Calculated properties

LiInO2 (P-6m2), at 4 GPa, started as P3m1; MACE-MPA-0 (machine-learned potential); enthalpy relative to the P-6m2 structure 0.000 meV/atom
B2 titanium nickelide, under 7.5 GPa pressure; rSCAN (remark: doubtful: it includes the strain energy of another functional's geometry); enthalpy relative to the P-6m2 structure -304.0 meV/atom